Calculated properties

crystal & space group & system & functional & remark & result \\
\hline
TlGaF$_6$ & R-3 & - & DFT (r2SCAN) & - & lattice constant a 5.109 Å; lattice constant c 14.14 Å \\
dicobalt germanide & Pnma & - & HISS & - & density of states within about 0.4 eV of the Fermi level 0.288 states/eV per atom; spin polarisation near the Fermi level -22.81 %; largest spin moment on one atom 1.700 μB \\
Sc$_2$InF$_7$ & Cmmm & neutral missing F atom (site 2 of 3), supercell of 30 atoms & HISS & doubtful & calculated widest gap near the Fermi level 2.739 eV \\
CsZn4As3 & P4/mmm, No. 123 & neutral arsenic vacancy (8-fold site), 32-atom cell & DFT-PBEsol & - & density of states within about 0.4 eV of the Fermi level 0.141 states/eV per atom \\